Simulation summary

| formula | symmetry | case | method | remark | result |
|---|---|---|---|---|---|
| cubic Ir | Fm-3m | P in an interstitial position, in equilibrium with P2 at 1 bar, compound phases excluded | r2SCAN+rVV10 on rescaled r2SCAN geometries | not checked against measurements; the small cell strains the interstitial, raising its energy | log10 of the phosphorus solubility (atoms per host atom) at 100 °C -36.5; log10 of the phosphorus solubility (atoms per host atom) at 400 °C -22.6; log10 of the phosphorus solubility (atoms per host atom) at 800 °C -16.1 |
| cubic Al3Sc | Pm-3m | P in an interstitial position, in equilibrium with P2 at 1 bar, compound phases excluded | r2SCAN+rVV10 on rescaled r2SCAN geometries | not checked against measurements | log10 of the phosphorus solubility (atoms per host atom) at 100 °C -15.1; log10 of the phosphorus solubility (atoms per host atom) at 400 °C -10.3; log10 of the phosphorus solubility (atoms per host atom) at 800 °C -8.0 |
| tetragonal TiAl | P4/mmm | P in an interstitial position, in equilibrium with P2 at 1 bar, compound phases excluded | PBEsol on rescaled r2SCAN geometries | not checked against measurements; run without spin, though r2SCAN would give the crystal moments | log10 of the phosphorus solubility (atoms per host atom) at 400 °C -2.3; log10 of the phosphorus solubility (atoms per host atom) at 800 °C -3.4 |
| cubic Cu | Fm-3m | P in an interstitial position, PH3/H2 atmosphere at 1 bar per gas, in the absence of compound formation | r2SCAN+rVV10 on rescaled r2SCAN geometries | not checked against measurements | log10 of the phosphorus solubility (atoms per host atom) at 100 °C -29.8; log10 of the phosphorus solubility (atoms per host atom) at 400 °C -15.7; log10 of the phosphorus solubility (atoms per host atom) at 800 °C -9.1 |
| Rh | Fm-3m | P trapped at a vacancy, vacancies in equilibrium, under 1 bar of P2, if no compound forms | RPBE on rescaled r2SCAN geometries | not checked against measurements; it has a very soft mode at the vacancy, so its vibrations are rough; beyond the dilute limit, so only a formal value | log10 of the phosphorus solubility (atoms per host atom) at 100 °C 9.0; log10 of the phosphorus solubility (atoms per host atom) at 400 °C 3.9; log10 of the phosphorus solubility (atoms per host atom) at 800 °C 1.7 |
| orthorhombic NiSi | Pnma | P in an interstitial position, P on the Ni site with the host atom pushed off it, p(P2) = 1 bar, assuming no compound formation | PBEsol on rescaled r2SCAN geometries | not checked against measurements | log10 of the phosphorus solubility (atoms per host atom) at 100 °C -25.2; log10 of the phosphorus solubility (atoms per host atom) at 400 °C -16.2; log10 of the phosphorus solubility (atoms per host atom) at 800 °C -12.0 |